| Formula | Symmetry | Case | Functional | Result |
|---|---|---|---|---|
| Ni2In-type Mn2Sn | P63/mmc | nonmagnetic calculation | WC | calculated VBM–CBM gap 0.0 eV |
| RhNi4 | I4/mmm | biaxially strained by +1% in the (001) plane | rVV10 | electronic DOS in a window of about ±0.2 eV centered on the Fermi energy 1.613 states/eV per atom; spin polarization ratio near the Fermi energy -61.79 %; maximum site-projected spin moment 0.758 μ_B; μ_orb of the most magnetic element 0.062 μ_B; total energy per atom referenced to zero strain 1.812 meV atom⁻¹; mean in-plane stress (negative in compression) 2.158 GPa |
| La2PbI2 | R-3m | -0.5% biaxial strain in the (001) plane | HSE06+D3 | (001) out-of-plane strain 0.401 % |
| Al4PAs3 | Amm2 | - | PBEsol | incompressibility 76 GPa |